We ran PBEsol+U on neutral lithium in an interstitial position (Liᵢ) in vanadium(III) oxyfluoride (VOF) (P4₁2₁2, tetragonal) (24-atom supercell) and found that its total magnetic moment per cell is 17 μ_B and its maximum atom-resolved spin moment is 2.124 μ_B.

We ran r²SCAN on a neutral copper antisite on the magnesium site (CuMg) in CuMgP (F4̄3m, cubic) (24-atom supercell) (remark: doubtful) and found that its total magnetic moment per cell is 0.401 μ_B and its maximum atom-resolved spin moment is 0.029 μ_B.

When a neutral selenium antisite on the thallium site (SeTl) in CuTlSe (P4/nmm, tetragonal) (24-atom supercell) is calculated with HSE (remark: doubtful: a missing or small moment may come from starting with too little spin, or none), the total magnetic moment per cell is 0.000 μ_B and the maximum atom-resolved spin moment is 0.000 μ_B.

We ran r²SCAN on substitutional beryllium on the gallium site (BeGa) (6-fold site) in Ga₂GeO₅ (Pnnm, orthorhombic) (site fraction 1/8) and found that its total magnetic moment per cell is 1 μ_B and its maximum atom-resolved spin moment is 0.711 μ_B.

We ran vdW-DF-C09 on substitutional rhenium on the silicon site (ReSi) in cubic barium disilicide (site fraction 1/16) (remark: doubtful: the moment doesn't fit the electron count, so bands are partly filled on this k-mesh) and found that its total magnetic moment per cell is 0.533 μ_B and its maximum atom-resolved spin moment is 0.149 μ_B.

We ran TASK on As substituting for S in Mg2OS (Pmmn) (1 in 8) and found that its total magnetic moment per cell is 0.986 μ_B and its maximum atom-resolved spin moment is 0.342 μ_B.

When a neutral Li-on-Cr antisite in NaLi2CrO4 (I-42m) (32-atom cell) is calculated with r²SCAN+rVV10 (remark: doubtful: the moment doesn't fit the electron count, so bands are partly filled on this k-mesh), the total magnetic moment per cell is 2.493 μ_B and the maximum atom-resolved spin moment is 0.625 μ_B.

We ran MS0 on a neutral missing cadmium atom (VCd) (site 3 of 4) in ZnCd₄Mg₂Se₇ (R3m, rhombohedral) (42-atom supercell) (remark: doubtful: the moment doesn't fit the electron count, so bands are partly filled on this k-mesh) and found that its total magnetic moment per cell is 1.751 μ_B and its maximum atom-resolved spin moment is 0.367 μ_B.

We ran r²SCAN+rVV10 on substitutional cobalt on the silver site (CoAg) in AgNCO (R3̄, rhombohedral) (16.7% Co doping) and found that its total magnetic moment per cell is 2 μ_B and its maximum atom-resolved spin moment is 1.864 μ_B.

We ran TASK on Bi substituting for Te (next to 1 Ag and 3 Mn) in NaAgMnTe2 (P3m1) (1 in 12) (remark: not the ground state) and found that its total magnetic moment per cell is 29 μ_B and its maximum atom-resolved spin moment is 4.535 μ_B.

We ran WC on substitutional cobalt on the aluminum site (CoAl) (15-fold site) in Al₂Fe₃Si₃ (P1̄, triclinic) (site fraction 1/8) (remark: doubtful: the moment doesn't fit the electron count, so bands are partly filled on this k-mesh) and found that its total magnetic moment per cell is 2.488 μ_B and its maximum atom-resolved spin moment is 1.488 μ_B.

We ran MGGAC on Ba substituting for Rb in RbNbOBr4 (C2) (1 in 4) and found that its total magnetic moment per cell is 1.014 μ_B and its maximum atom-resolved spin moment is 0.418 μ_B.